Calculated properties

* HfZn$_{4}$Y$_{2}$O$_{4}$S$_{5}$ in P$\bar{4}$m2: HISS calculated E$_{g}$ (HISS) 4.29 eV, calculated E$_{g}$^dir − E$_{g}$ (HISS) 0.00 eV
* MgB$_{16}$N$_{16}$ in P3m1: HISS calculated E$_{g}$ (HISS) 2.41 eV, calculated E$_{g}$^dir − E$_{g}$ (HISS) 1.78 eV